Computed values

crystal & case & theory & remark & result \\
\hline
hydroxylated α-Al2O3(0001), with 15.3 bridging OH per nm² & reaction O-H* + PCl3 → O-PCl2* + HCl (first ligand exchange), 1.37 nm² cell & transition-state theory on rev-vdW-DF2//r2SCAN+rVV10 & r2SCAN+rVV10 missed its lab check on barriers & log10 of the barrier-crossing rate in s⁻¹ per vacant site from the gas phase at 100 °C and 1 Torr 1.0; log10 of the barrier-crossing rate in s⁻¹ per vacant site from the gas phase at 200 °C and 1 Torr 1.1; log10 of the barrier-crossing rate in s⁻¹ per vacant site from the gas phase at 300 °C and 1 Torr 1.2; log10 of the barrier-crossing rate in s⁻¹ per vacant site from the gas phase at 400 °C and 1 Torr 1.3; log10 k for the surface reaction of the adsorbed reactant (k in s⁻¹, 100 °C) 5.6; log10 k for the surface reaction of the adsorbed reactant (k in s⁻¹, 200 °C) 7.1 \\
LiF(100) & ligand transfer F* + HBr → Br* + HF, which hands Br to a top Li atom (originally bonded to 5 F), 1.18 nm² cell & transition-state theory on r2SCAN+rVV10 & this method missed its lab check on barriers; a lower path may exist; the saddle may be that of another motion & log10 r (r in s⁻¹ per free site) from the gas phase at 1 Torr, 150 °C -3.7; log10 r (r in s⁻¹ per free site) from the gas phase at 1 Torr, 250 °C -2.4; log10 r (r in s⁻¹ per free site) from the gas phase at 1 Torr, 350 °C -1.6; log10 k (k in s⁻¹) at 150 °C, starting from the adsorbed state 2.8; log10 k (k in s⁻¹) at 250 °C, starting from the adsorbed state 4.7; log10 k (k in s⁻¹) at 350 °C, starting from the adsorbed state 6.0 \\
β-Si3N4(0001) with 6.0 Si-H and 6.0 NH per nm² & etch step (*N)2(*NH)SiH + HF(g) → (*N)(*NH)SiHF + *NH (HF breaking the Si-N back bond (to *N)), periodic slab with a lateral area of 1.50 nm² & transition-state theory on HSE06-D3(BJ)//r2SCAN+rVV10 & r2SCAN+rVV10 missed its lab check on barriers & log₁₀ of the barrier-crossing rate (s⁻¹ per free site) from the gas phase at 25 °C and 1 Torr -8.4; log₁₀ of the barrier-crossing rate (s⁻¹ per free site) from the gas phase at 250 °C and 1 Torr -4.0; log₁₀ of the barrier-crossing rate (s⁻¹ per free site) from the gas phase at 600 °C and 1 Torr -1.6; log₁₀ of the surface reaction rate constant k (s⁻¹) from the adsorbed state at 25 °C -5.5; log₁₀ of the surface reaction rate constant k (s⁻¹) from the adsorbed state at 250 °C 1.9; log₁₀ of the surface reaction rate constant k (s⁻¹) from the adsorbed state at 600 °C 5.8 \\
SiO2(101) (α-cristobalite, 4.9 single silanols/nm²) & reaction Zr-O-H* + InMe3 → Zr-O-InMe2* + CH4 (next cycle's ligand exchange; following O-H* + ZrCl4 → O-ZrCl3* + HCl and then O-ZrCl3* + H2O → O-ZrCl2(OH)* + HCl and then O-ZrCl2(OH)* + H2O → O-ZrCl(OH)2* + HCl and then O-ZrCl(OH)2* + H2O → O-Zr(OH)3* + HCl; the grafted Zr is bonded to one O and one OH of the surface), periodic cell with a 1.63 nm² cross section & transition-state theory on HSE06-D3(BJ)//r2SCAN+rVV10 & r2SCAN+rVV10 missed its lab check on barriers & log10 of the barrier-crossing rate in s⁻¹ per vacant site from the gas phase at 100 °C and 1 Torr 3.9; log10 of the barrier-crossing rate in s⁻¹ per vacant site from the gas phase at 200 °C and 1 Torr 2.9; log10 of the barrier-crossing rate in s⁻¹ per vacant site from the gas phase at 300 °C and 1 Torr 2.2; log10 of the barrier-crossing rate in s⁻¹ per vacant site from the gas phase at 400 °C and 1 Torr 1.8; log10 k for the surface reaction of the adsorbed reactant (k in s⁻¹, 100 °C) 4.6; log10 k for the surface reaction of the adsorbed reactant (k in s⁻¹, 200 °C) 6.0 \\
clean Ge(111)-2×2 with adatoms & reaction Ge2H6(g) → Ge2H5* + H* (dissociative adsorption; Ge2H5 goes to the Ge adatom and H to the Ge rest atom) at an adatom and the nearest rest atom (bare Ge and bare Ge), 1.66 nm² cell & transition-state theory on RPBE//r2SCAN+rVV10 & r2SCAN+rVV10 missed its lab check on barriers; a lower path may exist & log10 r (r in s⁻¹ per free site), from the gas phase at 1 Torr and 300 °C -8.5; log10 r (r in s⁻¹ per free site), from the gas phase at 1 Torr and 400 °C -6.9; log10 r (r in s⁻¹ per free site), from the gas phase at 1 Torr and 500 °C -5.7 \\
bare (001) face of tetragonal-phase SrTiO3, terminated by a TiO2 plane & etch step Br2(g) → Br (on 1 O) + Br (on 1 Ti) (Br2 breaking its Br-Br bond), lateral cell area of 1.21 nm² & transition-state theory on r2SCAN+rVV10 & not checked against measurements; a lower path may exist & log10 r (r in s⁻¹ per free site) from the gas phase at 1 Torr, 600 °C 4.2; log10 k (k in s⁻¹) at 25 °C, starting from the adsorbed state 7.3; log10 k (k in s⁻¹) at 250 °C, starting from the adsorbed state 9.4; log10 k (k in s⁻¹) at 600 °C, starting from the adsorbed state 10.5 \\
clean (110)-oriented GaSb surface & reaction PH3(g) → PH2* + H* (dissociative adsorption; PH2 goes to the Ga atom and H to the Sb atom) at two bonded surface atoms (bare Ga and bare Sb), 1.58 nm² slab cell & transition-state theory on r2SCAN+rVV10 & this method missed its lab check on barriers & log10 r (r in s⁻¹ per free site), from the gas phase at 1 Torr and 400 °C -1.9; log10 r (r in s⁻¹ per free site), from the gas phase at 1 Torr and 550 °C -1.0; log10 r (r in s⁻¹ per free site), from the gas phase at 1 Torr and 700 °C -0.3; log10 k (s⁻¹) for barrier crossing from the adsorbed state, 400 °C 2.7; log10 k (s⁻¹) for barrier crossing from the adsorbed state, 550 °C 4.6; log10 k (s⁻¹) for barrier crossing from the adsorbed state, 700 °C 5.9 \\
Si(110):H (1 H per top Si) & etch step F2(g) → F (on the site's neighbour Si) + F (on the site's own Si), with the surface's Si-Si parted (the first reaction of F2 near the Si-Si back bond of (*Si)(*SiH)SiF2; once the site has reacted with 1 HF), periodic slab with a lateral area of 1.25 nm² & transition-state theory on HSE06-D3(BJ)//r2SCAN+rVV10 with a ωB97M-V cluster correction & r2SCAN+rVV10 missed its lab check on barriers; another bond may react more easily; its electronic state is in doubt; the saddle may be that of another motion & log₁₀ of the barrier-crossing rate (s⁻¹ per free site) from the gas phase at 25 °C and 1 Torr 4.3; log₁₀ of the barrier-crossing rate (s⁻¹ per free site) from the gas phase at 250 °C and 1 Torr 4.2; log₁₀ of the barrier-crossing rate (s⁻¹ per free site) from the gas phase at 600 °C and 1 Torr 4.2 \\
otherwise clean InN(11-20) & reaction H2(g) + CH3* → H* + CH4(g) (exchange with a surface group; the molecule's H atom bonds to the surface group's C atom, and the rest of the molecule stays on the surface) at a surface In atom, a neighbouring N bears H, 1.40 nm² cell & transition-state theory on r2SCAN+rVV10 & not checked against measurements & log10 r (r in s⁻¹ per free site), from the gas phase at 1 Torr and 400 °C -4.5; log10 r (r in s⁻¹ per free site), from the gas phase at 1 Torr and 550 °C -3.1; log10 r (r in s⁻¹ per free site), from the gas phase at 1 Torr and 700 °C -2.1 \\
CuCl(110) slab & ligand transfer Cl* + Zn(CH3)2 → CH3* + ZnCl(CH3), which hands CH3 to a top Cu atom (originally bonded to 3 Cl), lateral cell area of 1.60 nm² & transition-state theory on rev-vdW-DF2//r2SCAN+rVV10 & r2SCAN+rVV10 missed its lab check on barriers; a lower path may exist; the products lie above the transition state; the whole slab distorted, so it may not be the real surface & log10 r (r in s⁻¹ per free site) from the gas phase at 1 Torr, 150 °C -2.0; log10 r (r in s⁻¹ per free site) from the gas phase at 1 Torr, 250 °C -1.4; log10 r (r in s⁻¹ per free site) from the gas phase at 1 Torr, 350 °C -0.9; log10 k (k in s⁻¹) at 150 °C, starting from the adsorbed state 5.5; log10 k (k in s⁻¹) at 250 °C, starting from the adsorbed state 7.1; log10 k (k in s⁻¹) at 350 °C, starting from the adsorbed state 8.2 \\
Al(111) clean surface & reaction W(CO)6 → W(CO)5* + CO* (dissociative adsorption), 1.10 nm² slab cell & transition-state theory on RPBE//r2SCAN+rVV10 & r2SCAN+rVV10 missed its lab check on barriers & log10 r (r in s⁻¹ per free site), from the gas phase at 1 Torr and 100 °C -21.8; log10 r (r in s⁻¹ per free site), from the gas phase at 1 Torr and 200 °C -17.5; log10 r (r in s⁻¹ per free site), from the gas phase at 1 Torr and 300 °C -14.6; log10 r (r in s⁻¹ per free site), from the gas phase at 1 Torr and 400 °C -12.5 \\
clean InP(110) & reaction H2Se(g) → SeH* + H* (dissociative adsorption; SeH goes to the In atom and H to the P atom) at two bonded surface atoms (bare In and bare P), 1.47 nm² cell & transition-state theory on ωB97M-V//r2SCAN+rVV10 & r2SCAN+rVV10 missed its lab check on barriers & log10 r (r in s⁻¹ per free site), from the gas phase at 1 Torr and 400 °C 1.7; log10 r (r in s⁻¹ per free site), from the gas phase at 1 Torr and 550 °C 1.9; log10 r (r in s⁻¹ per free site), from the gas phase at 1 Torr and 700 °C 2.0; log10 k (s⁻¹) for barrier crossing from the adsorbed state, 400 °C 7.0; log10 k (s⁻¹) for barrier crossing from the adsorbed state, 550 °C 8.2; log10 k (s⁻¹) for barrier crossing from the adsorbed state, 700 °C 8.9 \\
hydroxylated rutile SnO2(110), with 4.7 terminal OH and 4.7 bridging OH per nm² & reaction O-H* + WF6 → O-WF5* + HF (first ligand exchange), 1.29 nm² cell & transition-state theory on ωB97M-V//r2SCAN+rVV10 & r2SCAN+rVV10 missed its lab check on barriers; sensitive to the slab's thickness; the products lie above the transition state & log10 r (r in s⁻¹ per free site), from the gas phase at 1 Torr and 400 °C 3.9; decadic logarithm of the kinetic constant in 1/s for an intermediate crossing the barrier at 100 °C 2.4; decadic logarithm of the kinetic constant in 1/s for an intermediate crossing the barrier at 200 °C 4.7; decadic logarithm of the kinetic constant in 1/s for an intermediate crossing the barrier at 300 °C 6.3; decadic logarithm of the kinetic constant in 1/s for an intermediate crossing the barrier at 400 °C 7.4 \\
Si0.5Ge0.5(100)(2×1) with two H per dimer (one on each atom) & etch step (*Ge)(*Si)(*SiH)GeH + HCl(g) → (*Ge)(*Si)GeHCl + *SiH2 (HCl breaking the Ge-Si dimer bond), at the reacting Ge, whose initial neighbours H, Si, Si and Ge sit at 1.54, 2.40, 2.46 and 2.44 Å, with cleavage of the 2.46 Å bond, lateral cell area 1.22 nm² & transition-state theory on rev-vdW-DF2//r2SCAN+rVV10 & r2SCAN+rVV10 missed its lab check on barriers; a lower path may exist; one random arrangement of the alloy & log₁₀ of the barrier-crossing rate (s⁻¹ per free site) from the gas phase at 25 °C and 1 Torr -15.7; log₁₀ of the barrier-crossing rate (s⁻¹ per free site) from the gas phase at 250 °C and 1 Torr -7.6; log₁₀ of the barrier-crossing rate (s⁻¹ per free site) from the gas phase at 600 °C and 1 Torr -3.1; log₁₀ of the surface reaction rate constant k (s⁻¹) from the adsorbed state at 25 °C -9.9; log₁₀ of the surface reaction rate constant k (s⁻¹) from the adsorbed state at 250 °C -0.5 \\
chlorinated monoclinic HfO2(-111), with 9.2 Cl per nm² & ligand transfer Cl* + HBr → Br* + HCl, which hands Br to a top Hf atom (originally bonded to 4 O and 3 Cl), 1.31 nm² cell & transition-state theory on rev-vdW-DF2//r2SCAN+rVV10 & r2SCAN+rVV10 missed its lab check on barriers; a lower path may exist; includes the strain of a crowded layer & log10 r (r in s⁻¹ per free site) from the gas phase at 1 Torr, 150 °C -12.6; log10 r (r in s⁻¹ per free site) from the gas phase at 1 Torr, 250 °C -9.7; log10 r (r in s⁻¹ per free site) from the gas phase at 1 Torr, 350 °C -7.8; log10 k (k in s⁻¹) at 150 °C, starting from the adsorbed state -5.1; log10 k (k in s⁻¹) at 250 °C, starting from the adsorbed state -2.0; log10 k (k in s⁻¹) at 350 °C, starting from the adsorbed state 0.2 \\
clean GaAs(110), strained by −1.5% in its plane & reaction PH3(g) → PH2* + H* (dissociative adsorption; PH2 goes to the Ga atom and H to the As atom) at two bonded surface atoms (bare Ga and bare As), 1.31 nm² cell & transition-state theory on ωB97M-V//r2SCAN+rVV10 & r2SCAN+rVV10 missed its lab check on barriers & log10 r (r in s⁻¹ per free site), from the gas phase at 1 Torr and 400 °C -4.8; log10 r (r in s⁻¹ per free site), from the gas phase at 1 Torr and 550 °C -3.5; log10 r (r in s⁻¹ per free site), from the gas phase at 1 Torr and 700 °C -2.5; log10 k (s⁻¹) for barrier crossing from the adsorbed state, 400 °C 0.2; log10 k (s⁻¹) for barrier crossing from the adsorbed state, 550 °C 2.4; log10 k (s⁻¹) for barrier crossing from the adsorbed state, 700 °C 4.0 \\
clean (10-10)-oriented AlN surface & reaction GeH4(g) → GeH3* + H* (dissociative adsorption; GeH3 goes to the N atom and H to the Al atom) at two bonded surface atoms (bare Al and bare N), 1.23 nm² slab cell & transition-state theory on rev-vdW-DF2//r2SCAN+rVV10 & r2SCAN+rVV10 missed its lab check on barriers & log10 r (r in s⁻¹ per free site), from the gas phase at 1 Torr and 1100 °C 3.1; log10 r (r in s⁻¹ per free site), from the gas phase at 1 Torr and 1350 °C 3.1; log10 r (r in s⁻¹ per free site), from the gas phase at 1 Torr and 1600 °C 3.1; log10 k (s⁻¹) for barrier crossing from the adsorbed state, 1100 °C 10.7; log10 k (s⁻¹) for barrier crossing from the adsorbed state, 1350 °C 10.9 \\
bare GaP(110) & etch step *Ga + *PH2 + HCl(g) → *Ga-Cl + PH3(g) (HCl turning PH2 into PH3; once the site has reacted with 2 HCl), 1.25 nm² cell & transition-state theory on ωB97M-V//r2SCAN+rVV10 & not checked against measurements; a lower path may exist; the products lie above the transition state; the saddle may be that of another motion; this method's largest rise lies between other states & log10 r (r in s⁻¹ per free site) from the gas phase at 1 Torr, 25 °C -4.8; log10 r (r in s⁻¹ per free site) from the gas phase at 1 Torr, 250 °C -1.5; log10 r (r in s⁻¹ per free site) from the gas phase at 1 Torr, 600 °C 0.4 \\
β-ZrF4 (-111) facet & ligand transfer F* + Al(CH3)3 → CH3* + AlF(CH3)2, which hands CH3 to a top Zr atom (originally bonded to 6 F), lateral cell area of 1.80 nm² & transition-state theory on RPBE//r2SCAN+rVV10 & r2SCAN+rVV10 missed its lab check on barriers; a higher saddle may lie on the way; a lower path may exist; this method's largest rise lies between other states & log10 r (r in s⁻¹ per free site) from the gas phase at 1 Torr, 150 °C -5.4; log10 r (r in s⁻¹ per free site) from the gas phase at 1 Torr, 250 °C -4.4; log10 r (r in s⁻¹ per free site) from the gas phase at 1 Torr, 350 °C -3.7 \\
bare Ru(0001) surface & etch step CHF3(g) → CHF2 (on 2 Ru) + F (on 1 Ru) (CHF3 breaking its C-F bond), lateral cell area of 1.01 nm² & transition-state theory on rev-vdW-DF2//r2SCAN+rVV10 & not checked against measurements; a lower path may exist; its electronic state is in doubt & log10 r (r in s⁻¹ per free site) from the gas phase at 1 Torr, 25 °C -21.1; log10 r (r in s⁻¹ per free site) from the gas phase at 1 Torr, 250 °C -10.7; log10 r (r in s⁻¹ per free site) from the gas phase at 1 Torr, 600 °C -4.9; log10 k (k in s⁻¹) at 25 °C, starting from the adsorbed state -12.7 \\
H-terminated 4H-SiC(0001) (one H per surface Si atom) & etch step (*C)3Si• + CH2F2(g) → (*C)3SiF + CH2F(g) (the dangling bond taking F from CH2F2), periodic slab with a lateral area of 0.98 nm² & transition-state theory on HSE06-D3(BJ)//r2SCAN+rVV10 & this method missed its lab check on barriers; on the hexagonally stacked one of this polytype's two terraces; semilocal DFT tends to lower or remove radicals' barriers & log₁₀ of the barrier-crossing rate (s⁻¹ per free site) from the gas phase at 25 °C and 1 Torr -11.3; log₁₀ of the barrier-crossing rate (s⁻¹ per free site) from the gas phase at 250 °C and 1 Torr -5.1; log₁₀ of the barrier-crossing rate (s⁻¹ per free site) from the gas phase at 600 °C and 1 Torr -1.6; log₁₀ of the surface reaction rate constant k (s⁻¹) from the adsorbed state at 25 °C -3.2 \\
bare monoclinic WO3(001) & reaction H2S → SH* + H* (dissociative adsorption), 1.08 nm² cell & transition-state theory on HSE06-D3(BJ)//r2SCAN+rVV10 & r2SCAN+rVV10 missed its lab check on barriers & log10 r (r in s⁻¹ per free site), from the gas phase at 1 Torr and 200 °C -1.2; log10 r (r in s⁻¹ per free site), from the gas phase at 1 Torr and 300 °C -0.7; log10 r (r in s⁻¹ per free site), from the gas phase at 1 Torr and 400 °C -0.4; log10 k (s⁻¹) for barrier crossing from the adsorbed state, 100 °C -2.2; log10 k (s⁻¹) for barrier crossing from the adsorbed state, 200 °C 0.9; log10 k (s⁻¹) for barrier crossing from the adsorbed state, 300 °C 2.8 \\
amorphous InGaZnO4 surface with 6.9 OH groups per square nanometer & reaction O-InEt2* + H2O → O-InEt(OH)* + C2H6 (co-reactant's ligand exchange; following O-H* + InEt3 → O-InEt2* + C2H6; the grafted In is bonded to two O of the surface), periodic cell with a 1.16 nm² cross section & transition-state theory on HSE06-D3(BJ)//r2SCAN+rVV10 & r2SCAN+rVV10 missed its lab check on barriers; one patch of a glass that a learned potential made; other bonds change too; the barrier may be largely the molecule's release from another site & log10 of the barrier-crossing rate in s⁻¹ per vacant site from the gas phase at 100 °C and 1 Torr -5.2; log10 of the barrier-crossing rate in s⁻¹ per vacant site from the gas phase at 200 °C and 1 Torr -3.7; log10 of the barrier-crossing rate in s⁻¹ per vacant site from the gas phase at 300 °C and 1 Torr -2.7; log10 of the barrier-crossing rate in s⁻¹ per vacant site from the gas phase at 400 °C and 1 Torr -2.0; log10 k for the surface reaction of the adsorbed reactant (k in s⁻¹, 100 °C) -4.8; log10 k for the surface reaction of the adsorbed reactant (k in s⁻¹, 200 °C) -1.2 \\
NiCl2(10-14) slab & ligand transfer Cl* + CH3COOH → CH3COO* + HCl, which hands CH3COO to a top Ni atom (originally bonded to 5 Cl), lateral cell area of 1.44 nm² & transition-state theory on RPBE//r2SCAN+rVV10 & r2SCAN+rVV10 missed its lab check on barriers & log10 r (r in s⁻¹ per free site) from the gas phase at 1 Torr, 150 °C -11.2; log10 r (r in s⁻¹ per free site) from the gas phase at 1 Torr, 250 °C -9.0; log10 r (r in s⁻¹ per free site) from the gas phase at 1 Torr, 350 °C -7.4; log10 k (k in s⁻¹) at 150 °C, starting from the adsorbed state -2.3; log10 k (k in s⁻¹) at 250 °C, starting from the adsorbed state 0.6; log10 k (k in s⁻¹) at 350 °C, starting from the adsorbed state 2.6 \\
sphalerite-type ZnS(110), clean surface & etch step CF3I(g) → CF3 (on 1 S) + I (on 1 Zn) (CF3I breaking its C-I bond), lateral cell area of 1.22 nm² & transition-state theory on rev-vdW-DF2//r2SCAN+rVV10 & not checked against measurements & log10 r (r in s⁻¹ per free site) from the gas phase at 1 Torr, 25 °C -21.5; log10 r (r in s⁻¹ per free site) from the gas phase at 1 Torr, 250 °C -11.6; log10 r (r in s⁻¹ per free site) from the gas phase at 1 Torr, 600 °C -6.2; log10 k (k in s⁻¹) at 25 °C, starting from the adsorbed state -17.7; log10 k (k in s⁻¹) at 250 °C, starting from the adsorbed state -4.7; log10 k (k in s⁻¹) at 600 °C, starting from the adsorbed state 2.2 \\
diamond(111) surface, 1 ML H (one per top C atom) & etch step (*C)2CH2 + H(g) → (*C)CH3 + *C• (H• breaking the C-C back bond; once the site has reacted with 1 H2), lateral cell area of 0.88 nm² & transition-state theory on ωB97M-V//r2SCAN+rVV10 with a CCSD(T) cluster correction & this method missed its lab check on barriers; semilocal DFT tends to lower or remove radicals' barriers & log10 r (r in s⁻¹ per free site) from the gas phase at 1 Torr, 25 °C -15.2; log10 r (r in s⁻¹ per free site) from the gas phase at 1 Torr, 250 °C -6.5; log10 r (r in s⁻¹ per free site) from the gas phase at 1 Torr, 600 °C -1.8 \\